Simulation summary

At the GGA-PBEsol level, interstitial Pt diffusion in corundum (alumina) (path: the lowest for long-range travel, charge +2) (remark: a change of spin could lower the barrier; a rival form or path lies close; the supercell may bias an open shell's anisotropy; not checked against measurements) shows a lowest principal value of the migration dipole tensor, P_saddle − ⟨P_ground⟩ with the ground state averaged over its orientations (positive when it dilates the lattice) of -2.4 eV, an intermediate principal value of the saddle-point elastic dipole tensor relative to the orientation-averaged ground state (positive = expansive) of 8.3 eV and a max. principal value of the migration dipole tensor, transition state minus orientational average of the ground state (> 0 for expansion) of 22.2 eV.
At the GGA-PBEsol level, interstitial B diffusion in alpha-quartz germanium dioxide (path: the lowest for long-range travel along one line, charge +3) (remark: depends on the cell's size; a rival form or path lies close; not checked against measurements) shows a lowest principal value of the migration dipole tensor, P_saddle − ⟨P_ground⟩ with the ground state averaged over its orientations (positive when it dilates the lattice) of -4.8 eV, an intermediate principal value of the saddle-point elastic dipole tensor relative to the orientation-averaged ground state (positive = expansive) of -0.3 eV and a max. principal value of the migration dipole tensor, transition state minus orientational average of the ground state (> 0 for expansion) of 4.0 eV.
At the HSE level, interstitial Cr diffusion in magnesium oxide (MgO) (space group Fm-3m) (path: the lowest for long-range travel, charge +1) (remark: the supercell may bias an open shell's anisotropy; not checked against measurements) shows a lowest principal value of the migration dipole tensor, P_saddle − ⟨P_ground⟩ with the ground state averaged over its orientations (positive when it dilates the lattice) of -16.9 eV, an intermediate principal value of the saddle-point elastic dipole tensor relative to the orientation-averaged ground state (positive = expansive) of 6.4 eV and a max. principal value of the migration dipole tensor, transition state minus orientational average of the ground state (> 0 for expansion) of 12.2 eV.
According to r²SCAN, interstitial Sb diffusion in zinc-blende gallium arsenide (path: the lowest for long-range travel, charge +1) (remark: a rival form or path lies close; this method missed its lab check) has a lowest principal value of the migration dipole tensor, P_saddle − ⟨P_ground⟩ with the ground state averaged over its orientations (positive when it dilates the lattice) of -7.3 eV, an intermediate principal value of the saddle-point elastic dipole tensor relative to the orientation-averaged ground state (positive = expansive) of -1.2 eV and a max. principal value of the migration dipole tensor, transition state minus orientational average of the ground state (> 0 for expansion) of 4.2 eV.